DFT results

Q: What does GFN1-xTB (tight binding) give for ordered Sn$_{0.25}$Si$_{0.25}$Ge$_{0.5}$ [#122] (+3% equibiaxial strain in (001), other strain components zero)?
A: The E$_{strain}$ is 21.16 meV per atom and the average in-plane stress (tensile positive) is 4.112 GPa.

Q: What does DFT-PBE give for Ge4Si3 [R3m] (-1.2% biaxial strain in the (0001) plane)?
A: The E$_{strain}$ is 3.645 meV per atom and the average in-plane stress (tensile positive) is -2.230 GPa.